DFT results

At the r²SCAN level, AcAs₂ClO₆ (C2/c, #15) shows an average QTAIM charge of Ac of 2.41 e, an average QTAIM charge of As of 2.85 e, an average QTAIM charge of O of -1.23 e and an average QTAIM charge of Cl of -0.77 e.
According to r2SCAN+U, O₄TiW (Cmmm, #65) has an average volume of titanium atoms by Bader partitioning of 6.9 Å^3, an average volume of tungsten atoms by Bader partitioning of 10.8 Å^3 and an average volume of oxygen atoms by Bader partitioning of 12.2 Å^3.
According to r²SCAN, CoMgRuSn (F4̄3m, #216) has a mean combined spin moment of each Co atom and the polarization it induces of 0.71 Bohr magnetons.
At the r²SCAN level, NiTeY₄ (Pnma, #62) shows a volume per atom of 26.3 Å^3/atom.
According to r²SCAN, Ni₃SnY₄ (Pmm2, #25) has an Im ε_inter at ħω = 0.5 eV of 59, an Im ε_inter at ħω = 0.75 eV of 37, an Im ε_inter at ħω = 1 eV of 34, an Im ε_inter at ħω = 1.25 eV of 29, an Im ε_inter at ħω = 1.5 eV of 23 and an Im ε_inter at ħω = 2 eV of 17.
At the r²SCAN level, Mg2Pt9Sn (P4/mmm) shows a ΔEf of -0.55 eV per atom.
According to r²SCAN, CrPt₁₂Sn₃ (P4/mmm, #123) has a shortest Cr–Pt distance of 2.76 angstrom, a dNN(Pt–Pt) of 2.76 angstrom and a shortest Pt–Sn distance of 2.82 angstrom.
At the r²SCAN level, Ca2MgPd3Sn4 (P-4m2) shows a shear modulus of elasticity of 17.9 GPa, a Young's modulus E of 49.7 GPa, a lateral contraction ratio ν of 0.39, a crystallographic density Dx of 6.51 g/cc, a bulk modulus (K) of 70.5 GPa and a universal anisotropic index of 0.47.